formula & symmetry & system & method & remark & result & experiment \\
\hline
BAl$_3$P$_2$As$_2$ & Cmm2 & - & optB88-vdW & doubtful: it includes the strain energy of another functional's geometry & formation energy from the elements -0.43 eV atom⁻¹ & - \\
C$_8$H$_6$N$_2$O$_2$Te$_4$ & P$\bar{1}$ & (010) in-plane biaxial strain of +2%, no out-of-plane cell relaxation & HSEsol & doubtful: the k-mesh, or the interpolation on it, may be too coarse & theoretical bandgap energy 0.27 eV & - \\
Ti$_2$MoGe$_6$ & C222 & lattice parameters set to V$_2$MoGe$_6$ values & r2SCAN meta-GGA & - & mean distance to the closest neighbouring atom 2.591 angstrom; ⟨d⟩ from the Ti site to its 10 NNs 2.705 angstrom & - \\
TiMn$_4$Al & F$\bar{4}$3m & - & r2SCAN meta-GGA & - & volume 12.1 Å³/atom & - \\
ZrMoSi & Pnma & +1.5% biaxial strain parallel to (001) & r2SCAN meta-GGA & - & longest center-to-vertex distance in the Zr coordination polyhedron 3.099 angstrom; strain perpendicular to the (001) plane -0.899 % & - \\
SbP$_3$ & R3 & - & HSE06 hybrid DFT & - & onset energy of strong light absorption (abs. coeff. 10/μm) 1.630 eV; 589 nm reflectivity 46.47 %; n(589 nm) 4.646; extinction coefficient k at 589 nm 1.686; n(193 nm) 1.980; extinction coefficient k at 193 nm 2.688 & - \\
NiAs-type ScTe & - & -2.4% [11$\bar{2}$0] uniaxial strain & r2SCAN meta-GGA & doubtful & E(ε) − E(0) 3.136 meV per atom & - \\
Sr$_2$GeO$_2$S$_2$ & C2/m & lattice parameters set to Sr$_2$SnO$_2$S$_2$ values & WC & - & theoretical E$_g$ (direct) 1.829 eV & - \\
cubic perovskite SrTaO3 & Pm-3m & +4.5% biaxial strain in the (110) plane, other dimensions held & v2-sregTM & - & electronic density of states near the Fermi level (within about 0.2 eV) 0.265 states/eV per atom & - \\
Nb$_2$Mo$_2$SeTe$_7$ & P3m1 & - & HSE06 hybrid DFT & - & electronic density of states near the Fermi level (within about 0.4 eV) 0.363 states/eV per atom & - \\
wurtzite ZnS & P6$_3$mc & - & DFT (PBEsol) & - & density 4.199 g cm⁻³; mean distance to the closest neighbouring atom 2.320 angstrom; a 3.785 angstrom; lattice parameter c 6.212 angstrom; ⟨d⟩ from the Zn site to its 4 NNs 2.322 angstrom & density = 4.09 g/cm³ (wurtzite 2H, X-ray density), a = 3.82, c = 6.26 Å (hexagonal) \\
K$_2$Ag$_2$TiSe$_4$ & C222 & - & B3PW91 & - & theoretical E$_g$ (direct) 2.834 eV; median photon energy of the optical transitions 6.362 eV & - \\